DFT results

We ran HSE06 on r2SCAN geometries on the recoil ejection of Cl from the surface of Si(111), with one Cl on each top Si atom (kick along the outward normal to the Cl atom, which has 1 Cl-Si bond to the surface and is outermost, 1.15 nm² cell at 0 K) (remark: the same calculation in r2SCAN missed its lab check on differences between elements' cohesive energies) and found that its frozen-atom removal energy (to take neutral Cl far away with every atom frozen) is 3.99 eV.